{"formula": "O5 Sc2 Sr2", "sg": "P4/mmm", "case": "[100] axis strained uniaxially by -1%", "xc": "vdW-DF2", "remark": "doubtful", "hole effective mass m_h* harmonically averaged over directions [m_e]": 1.258}
{"formula": "Ta2Co", "sg": "I4/mcm", "case": "-1.5% uniaxial strain along [110]", "xc": "PBEsol", "remark": "doubtful: the average over energy may be far from the value at the Fermi level itself, and can even change the other way", "DOS near E_F (about ±0.2 eV) [states/eV per atom]": 0.817}
{"formula": "Br2 Cl2 Cu1 In1 Tl1", "sg": "Cmcm", "xc": "HSE06", "DOS near E_F (about ±0.4 eV) [states/eV per atom]": 0.346}
{"formula": "Hf1 Hg1 O3", "sg": "R3̄", "case": "6 GPa", "xc": "WC", "calculated energy gap [eV]": 1.78}
{"formula": "Cl2 Hg1", "sg": "Cmc2₁", "case": "cell parameters taken from HgBr₂", "xc": "r2SCAN+rVV10", "remark": "doubtful", "hole effective mass m_h* harmonically averaged over directions [m_e]": 1.570}
{"formula": "Hg1 S2 Se2 Zn3", "sg": "Pmm2", "xc": "r2SCAN", "mean atomic volume [Å^3/atom]": 22.6}
{"formula": "Cd3 S4 Se2 Zn3", "sg": "C2/m", "xc": "PBEsol", "mean atomic volume [Å^3/atom]": 18.9}
{"formula": "Cu3 Nb1 S4", "sg": "I4̄2m", "case": "cell parameters taken from Cu₃NbSe₄", "xc": "M05-2X", "calculated smallest direct gap [eV]": 4.480}
{"formula": "Al4 Nb2 Y1", "sg": "I4/mmm", "xc": "HSE06", "remark": "without LO-TO splitting", "highest optical phonon frequency at Γ [cm-1]": 387}
{"formula": "Ge1 Mg1 P2", "sg": "Cm", "xc": "r2SCAN", "density [g cm⁻³]": 2.937, "mean NN distance [angstrom]": 2.336, "measured": "Ge1 Mg1 P2 (sphalerite, F-43m): density 2.92 g/cm³ (298 K, X-ray)"}
{"formula": "Cr2 Mo1 Te6", "sg": "C2/m", "xc": "HSE06", "remark": "doubtful", "calculated energy gap [eV]": 0.00}
{"formula": "Hf10 Pd1 Pt1", "sg": "C2/m", "xc": "PET-OMAD-S (machine-learned potential)", "bulk modulus [GPa]": 109}
{"formula": "Ba1 O6 Rh1 Sc1", "sg": "P3̄1c", "xc": "PET-OMat-S (machine-learned potential)", "mean atomic volume [Å^3/atom]": 16.0}
{"formula": "C₈H₈N₁₈O₈", "sg": "P1̄", "case": "biaxial ε_∥ = -1%, (001) plane", "xc": "LDA", "effective mass of electrons [m_e]": 8.20}
{"formula": "Cl4 Si1", "sg": "I4̄3m", "case": "0.5 GPa", "xc": "LDA", "mean atomic volume [Å^3/atom]": 27.6}
{"formula": "Pb2CdS2Se", "sg": "C2", "xc": "HSE06", "mean atomic volume [Å^3/atom]": 25.4}
{"formula": "Ba1 K2 Se4 Si1", "sg": "I4̄2m", "xc": "PBEsol", "min. optical phonon freq. at Γ (imag. as negative) [cm-1]": -33.98}
{"formula": "monoclinic HfO₂", "case": "biaxial ε_∥ = -0.75%, (001) plane", "xc": "PBEsol", "effective mass of electrons [m_e]": 1.23}
{"formula": "GeC", "sg": "P63/mmc", "case": "-2.4% uniaxial strain along [0001]", "xc": "evGW0@r2SCAN", "calculated smallest direct gap [eV]": 0.829}
{"formula": "Ni2 Pd1 Pt2 Ru1", "sg": "P4/mmm", "case": "biaxial ε_∥ = +1%, (001) plane", "xc": "LDA", "DOS near E_F (about ±0.2 eV) [states/eV per atom]": 1.612, "spin polarisation in the vicinity of the Fermi level [%]": -31.63, "largest on-site spin moment [μB]": 0.443}
{"formula": "Cd1 Pb2 S4 Sn1", "sg": "P4mm", "case": "biaxial ε_∥ = +1%, (001) plane", "xc": "BEEF-vdW", "mean atomic volume [Å^3/atom]": 26.4}
{"formula": "Li2 Nb1 S4 V1", "sg": "P6̄m2", "xc": "TASK", "calculated energy gap [eV]": 0.41}
{"formula": "Hg1 Mg2 S4 Zn1", "sg": "I4̄2m", "xc": "PET-OMat-S+D3(BJ) (machine-learned potential)", "mean atomic volume [Å^3/atom]": 22.3}
{"formula": "Cs3Cl2Br", "sg": "P-6m2", "xc": "PBEsol", "static dielectric constant ε_0": 5.9}